* LiMgSn (space group No. 216): r²SCAN net magnetization 0.00 μ_B/atom
* chalcopyrite CdSnP2 (space group No. 122): an optimally tuned hybrid (PBE-based, with a spin-orbit correction) calculated difference between the minimum direct gap and the fundamental gap with the optimally tuned hybrid functional 0.00 eV
* CsSbTeO6 (space group Imma): r²SCAN density 5.93 g cm⁻³, formation energy with respect to competing phases -85 meV/atom, cohesive energy 4.03 eV atom⁻¹
* LiLaSb (space group P63/mmc), (10-11) surface: r²SCAN molecular CH4 adsorption energy (DFT, r2SCAN) -0.13 eV
* Hf3ZrO8 (space group No. 121): r2SCAN+rVV10 bulk modulus B_0 206 GPa
* Ca7Au(O2)8 (space group No. 1): PBEsol net magnetization 0.00 μ_B/atom
* Y5SbTe4 (space group No. 139): r²SCAN density 6.07 g cm⁻³, formation energy with respect to competing phases 22 meV/atom, cohesive energy 4.74 eV atom⁻¹, electronic DOS g(E_F) 0.54 per eV per atom
* BaAg2 (space group No. 74): LDA heat of formation -0.26 eV atom⁻¹